Simulation summary

Calculations on an excess fluorine atom in a-Ta₂N (in one cell, at the highest saddle of the easiest endless path, with nearby atoms Ta 2.08, Ta 2.10, Ta 2.12, N 2.38, Ta 2.54 Å away, without zero-point energy) with PBEsol on rescaled r2SCAN geometries (remark: not checked against measurements; a most stable site has a host atom moved to another place, and a lower one may have been missed; for H in metallic glasses such barriers are mostly above the measured ones; a learned potential made the glass) yield an E_a,diff of 2.73 eV.

Calculations on an excess oxygen atom in a-Ta₅₀C₂₅N₂₅ (mean over cells, without zero-point energy) with PBEsol on rescaled r2SCAN geometries (remark: not checked against measurements; a saddle's energy may be too low, if the glass itself settled; a most stable site has a host atom moved to another place, and a lower one may have been missed; for H in metallic glasses such barriers are mostly above the measured ones; a learned potential made the glass) yield an E_a,diff of 2.55 eV.

With PBEsol on rescaled r2SCAN geometries, we obtain for an excess chlorine atom in a-Ti₄₂Si₈N₅₀ (in one cell, at the highest saddle of the easiest endless path, with nearby atoms Ti 2.24, Ti 2.37, Si 2.44, Ti 2.47, N 2.57 Å away, without zero-point energy) (remark: not checked against measurements; a most stable site has a host atom moved to another place, and a lower one may have been missed; for H in metallic glasses such barriers are mostly above the measured ones; a learned potential made the glass) an E_a,diff of 3.06 eV.

Calculations on an excess nitrogen atom in a-Ta₃₆Si₁₄N₅₀ (in one cell, at the highest saddle of the easiest endless path, with nearby atoms Ta 1.89, Ta 1.99, Ta 2.23 Å away, without zero-point energy) with DFT-r2SCAN (remark: not checked against measurements; the glass itself settled at a site, which makes this unsure; a saddle's energy may be too low, if the glass itself settled; exchange with the host's own atoms wasn't searched, and may be easier; for H in metallic glasses such barriers are mostly above the measured ones; a learned potential made the glass) yield an E_a,diff of 2.88 eV.

Calculations on an excess oxygen atom in a-Ta₂N (in one cell, at the highest saddle of the easiest endless path, with nearby atoms Ta 1.98, Ta 1.99, Ta 2.20 Å away, without zero-point energy) with DFT-r2SCAN (remark: not checked against measurements; the glass itself settled at a site, which makes this unsure; for H in metallic glasses such barriers are mostly above the measured ones; a learned potential made the glass) yield an E_a,diff of 2.00 eV.

With DFT-r2SCAN, we obtain for an extra Cl atom in amorphous Ti35Si22N43 (in one cell, at the highest saddle of the easiest endless path, with nearby atoms Ti 2.37, Ti 2.38, N 2.42, N 2.42, Ti 2.44, N 2.49, Ti 2.55 Å away, without zero-point energy) (remark: not checked against measurements; a most stable site has a host atom moved to another place, and a lower one may have been missed; for H in metallic glasses such barriers are mostly above the measured ones; a learned potential made the glass) an E_a,diff of 3.71 eV.

With DFT-r2SCAN, we obtain for an extra N atom in amorphous TaN (mean over cells, without zero-point energy) (remark: not checked against measurements; the glass itself settled at a site, which makes this unsure; a most stable site has a host atom moved to another place, and a lower one may have been missed; exchange with the host's own atoms wasn't searched, and may be easier; for H in metallic glasses such barriers are mostly above the measured ones; a learned potential made the glass) an E_a,diff of 3.12 eV.

Calculations on an excess hydrogen atom in a-Ni₅₀Zr₅₀ (mean over cells, without zero-point energy) with PBEsol on rescaled r2SCAN geometries (remark: the same calculation in r2SCAN missed its lab check on diffusion barriers; the glass itself settled at a site, which makes this unsure; for H in metallic glasses such barriers are mostly above the measured ones; a learned potential made the glass) yield an E_a,diff of 0.68 eV.

With PBEsol on rescaled r2SCAN geometries, we obtain for an excess oxygen atom in a-Ti₃₅Al₁₅N₅₀ (mean over cells, without zero-point energy) (remark: not checked against measurements; the glass itself settled at a saddle, which makes this unsure; a most stable site has a host atom moved to another place, and a lower one may have been missed; leaves out a cell with no converged saddle; for H in metallic glasses such barriers are mostly above the measured ones; a learned potential made the glass) an E_a,diff of 3.30 eV.

Calculations on an excess oxygen atom in a-Ta₅₀Si₂₀N₃₀ (in one cell, at the highest saddle of the easiest endless path, with nearby atoms Ta 2.02, Ta 2.17, Ta 2.27 Å away, without zero-point energy) with PBEsol on rescaled r2SCAN geometries (remark: not checked against measurements; the glass itself settled at a site, which makes this unsure; for H in metallic glasses such barriers are mostly above the measured ones; a learned potential made the glass) yield an E_a,diff of 1.86 eV.

With DFT-r2SCAN, we obtain for an excess fluorine atom in a-Ta₄N₅ (in one cell, at the highest saddle of the easiest endless path, with nearby atoms Ta 2.01, Ta 2.09, N 2.18, Ta 2.31 Å away, without zero-point energy) (remark: not checked against measurements; a most stable site has a host atom moved to another place, and a lower one may have been missed; an unconverged hop may be higher; for H in metallic glasses such barriers are mostly above the measured ones; a learned potential made the glass) an E_a,diff of 2.67 eV.

Calculations on an extra F atom in amorphous TiN (in one cell, at the highest saddle of the easiest endless path, with nearby atoms Ti 1.94, Ti 2.05, N 2.16, Ti 2.25 Å away, without zero-point energy) with DFT-r2SCAN (remark: not checked against measurements; a cell of the glass isn't fully settled; a most stable site has a host atom moved to another place, and a lower one may have been missed; for H in metallic glasses such barriers are mostly above the measured ones; a learned potential made the glass) yield an E_a,diff of 3.50 eV.

Calculations on an excess carbon atom in a-Ta₃₆Si₁₄N₅₀ (in one cell, at the highest saddle of the easiest endless path, with nearby atoms N 1.42, Si 1.83, Ta 2.10, Ta 2.11, Ta 2.26 Å away, without zero-point energy) with RPBE on rescaled r2SCAN geometries (remark: not checked against measurements; the glass itself settled at a site, which makes this unsure; for H in metallic glasses such barriers are mostly above the measured ones; a learned potential made the glass) yield an E_a,diff of 2.64 eV.

With RPBE on rescaled r2SCAN geometries, we obtain for an excess oxygen atom in a-Ta₃₆Si₁₄N₅₀ (mean over cells, without zero-point energy) (remark: not checked against measurements; one hop may have a higher saddle; the chain of hops may not join up in DFT; the glass itself settled at a site, which makes this unsure; a cell of the glass isn't fully settled; leaves out a cell with no converged saddle; for H in metallic glasses such barriers are mostly above the measured ones; a learned potential made the glass) an E_a,diff of 2.45 eV.

Calculations on an extra H atom in amorphous W2N (in one cell, at the highest saddle of the easiest endless path, with nearby atoms W 1.77, W 1.83, W 1.86 Å away, without zero-point energy) with RPBE on rescaled r2SCAN geometries (remark: not checked against measurements; the glass itself settled at a site, which makes this unsure; for H in metallic glasses such barriers are mostly above the measured ones; a learned potential made the glass) yield an E_a,diff of 1.46 eV.

Calculations on an extra N atom in amorphous Ti42Si8N50 (in one cell, at the highest saddle of the easiest endless path, with nearby atoms Ti 1.89, Ti 1.99, Si 2.21 Å away, without zero-point energy) with RPBE on rescaled r2SCAN geometries (remark: not checked against measurements; the glass itself settled at a site, which makes this unsure; exchange with the host's own atoms wasn't searched, and may be easier; for H in metallic glasses such barriers are mostly above the measured ones; a learned potential made the glass) yield an E_a,diff of 3.33 eV.

With PBEsol on rescaled r2SCAN geometries, we obtain for an extra N atom in amorphous Ti37Al27C36 (in one cell, at the highest saddle of the easiest endless path, with nearby atoms Al 1.84, Ti 2.01, Al 2.08, Ti 2.47 Å away, without zero-point energy) (remark: not checked against measurements; the glass itself settled at a site, which makes this unsure; for H in metallic glasses such barriers are mostly above the measured ones; a learned potential made the glass) an E_a,diff of 2.06 eV.

With RPBE on rescaled r2SCAN geometries, we obtain for an excess chlorine atom in a-Ta₂N (in one cell, at the highest saddle of the easiest endless path, with nearby atoms Ta 2.33, Ta 2.45, Ta 2.54, N 2.55, N 2.59, Ta 2.77, Ta 2.79 Å away, without zero-point energy) (remark: not checked against measurements; the glass itself settled at a site, which makes this unsure; a saddle's energy may be too low, if the glass itself settled; a most stable site has a host atom moved to another place, and a lower one may have been missed; an unconverged hop may be higher; for H in metallic glasses such barriers are mostly above the measured ones; a learned potential made the glass) an E_a,diff of 3.54 eV.

Calculations on an extra O atom in amorphous Ta4N5 (in one cell, at the highest saddle of the easiest endless path, with nearby atoms Ta 1.96, Ta 2.05, Ta 2.11, N 2.15 Å away, without zero-point energy) with RPBE on rescaled r2SCAN geometries (remark: not checked against measurements; a most stable site has a host atom moved to another place, and a lower one may have been missed; for H in metallic glasses such barriers are mostly above the measured ones; a learned potential made the glass) yield an E_a,diff of 3.06 eV.

With RPBE on rescaled r2SCAN geometries, we obtain for an excess fluorine atom in a-Mo₂C (in one cell, at the highest saddle of the easiest endless path, with nearby atoms Mo 2.04, Mo 2.06, Mo 2.24, Mo 2.36, Mo 2.49 Å away, without zero-point energy) (remark: not checked against measurements; a most stable site has a host atom moved to another place, and a lower one may have been missed; an unconverged hop may be higher; for H in metallic glasses such barriers are mostly above the measured ones; a learned potential made the glass) an E_a,diff of 1.78 eV.

With PBEsol on rescaled r2SCAN geometries, we obtain for an extra H atom in amorphous Ti42Si8N50 (mean over cells, without zero-point energy) (remark: not checked against measurements; the glass itself settled at a site, which makes this unsure; for H in metallic glasses such barriers are mostly above the measured ones; a learned potential made the glass) an E_a,diff of 1.63 eV.

Calculations on an excess fluorine atom in a-Ti₄₂Si₈N₅₀ (in one cell, at the highest saddle of the easiest endless path, with nearby atoms Ti 2.01, Ti 2.03, Ti 2.07, N 2.30, Ti 2.49 Å away, without zero-point energy) with DFT-r2SCAN (remark: not checked against measurements; a most stable site has a host atom moved to another place, and a lower one may have been missed; for H in metallic glasses such barriers are mostly above the measured ones; a learned potential made the glass) yield an E_a,diff of 2.18 eV.

Calculations on an excess oxygen atom in a-Ti₃₅Si₂₂N₄₃ (mean over cells, without zero-point energy) with DFT-r2SCAN (remark: not checked against measurements; a site's energy may be too low, if the glass itself settled; a most stable site has a host atom moved to another place, and a lower one may have been missed; for H in metallic glasses such barriers are mostly above the measured ones; a learned potential made the glass) yield an E_a,diff of 2.15 eV.

With PBEsol on rescaled r2SCAN geometries, we obtain for an excess nitrogen atom in a-TiSi (mean over cells, without zero-point energy) (remark: not checked against measurements; a site's energy may be too low, if the glass itself settled; for H in metallic glasses such barriers are mostly above the measured ones; a learned potential made the glass) an E_a,diff of 2.30 eV.